Computed values

Na2ScAgCl6 (R3), neutral V(Na) center (site 1 of 2), 30-atom cell, from the pure elements / PBEsol / formation energy 4.16 eV
LaPdIn4 (Cmcm), (110) surface plane, 8.8 Å film / PBEsol / calculated band gap 0.00 eV
beta-GaSe (P6_3/mmc), Ag(Se) center, 1 in 16 / DD-r2SCANH / calculated gap between the highest occupied and lowest unoccupied levels 0.000 eV
LiRuO3 (P2_1/m), (001) surface plane, 21.3 Å film / HSE06 / E_vac − EF 6.37 eV
Hf3Cu2Zn9 (C2/m), neutral Zn(Hf) center (18-fold site), 28-atom cell, from the pure elements / BEEF-vdW (remark: doubtful: it includes the strain energy of another functional's geometry) / formation energy 0.83 eV
TiNb5Mo6 (Immm) / r2SCAN / mean atomic volume 16.5 Å³/atom
Mg5HfAu6 (C2/m), (100) surface plane, 7.0 Å film / r2SCAN / E_vac − EF 4.04 eV
InGa5Te4S2 (Cm), sheet, 1 layer / r2SCAN+D3(BJ) / orientationally averaged effective hole mass (harmonic average) 0.317 m₀
Ba2P (Fd-3m), (001) surface, 16.4 Å film / PET-OMAD-S (machine-learned potential) / surface energy σ 0.23 J m-2
Zr2BiO2 (I4/mmm) / HSE06 / calculated band gap 0.00 eV
Zr4Ti2NbBi (Amm2) / PET-OMat-S (machine-learned potential) / Hill shear modulus 17.45 GPa / polycrystalline Young's modulus (Hill) 49.28 GPa / frequency of the highest optical mode at Γ in the computed cell 214.7 cm^-1 / energy of mixing ΔE_mix (reference states: Ti6NbBi and Zr6NbBi, both in space group Amm2) 13.38 meV atom⁻¹ / Poisson's ratio (Hill) 0.412 / polycrystalline longitudinal sound velocity 3.970 km/s
Cd2ZnO3 (Imm2) / LDA / calculated gap between the highest occupied and lowest unoccupied levels 0.000 eV
InAl2AsSb2 (Imm2), (010) surface plane, 12.9 Å film / PBEsol+SOC / calculated direct gap Eg,dir 0.946 eV
Fe4CoPt3 (C2/m) / r2SCAN / lattice constant a 5.488 angstrom / unit-cell edge length b 5.489 angstrom / c 7.615 angstrom
Hf2V3Fe (R-3m), neutral Vac(Hf) center, 24-atom cell / optB88-vdW / DOS near EF (about ±0.4 eV) 1.241 states/eV per atom
Ti3Nb2Ru5 (P4/mmm), (110) surface plane, 4.3 Å film / PET-OMat-S (machine-learned potential) / surface energy σ 2.19 J m-2
K2NaPb2Cl8 (P-1) / PET-MAD-S 1.6 (machine-learned potential) / mean atomic volume 36.6 Å³/atom
Sr2YSbO6 (R-3), (11-20) surface, 11.7 Å film / PBEsol / electron affinity χ 3.29 eV
CdHg2Se2Te (Cmc2_1), (110) surface plane, 13.2 Å film / HSE06 / E_vac − E_VBM 5.77 eV
TiVCl6 (C2/m), Mn(V) center, 1 in 4 / HSE06 / calculated widest DOS gap near the Fermi level EF 1.265 eV / calculated gap between the highest occupied and lowest unoccupied levels 1.265 eV / total spin moment ms of the cell 2 Bohr magnetons / highest spin moment of any atom 4.543 Bohr magnetons
Ge2SbTe2Se (Pm) / rVV10 / mean atomic volume 30.2 Å³/atom
Y3Rh2AuIn3 (P-62m) / r2SCAN-L / DOS near EF (about ±0.4 eV) 0.625 states/eV per atom
PdAu4Ag3, (100) surface slab, about 10 Å thick ({110} on the underlying tetragonal axes) / optB88-vdW / DOS near EF (about ±0.2 eV) 0.267 states/eV per atom
ZrTa5Ir2 (P-4m2) / BEEF-vdW / mean atomic volume 17.7 Å³/atom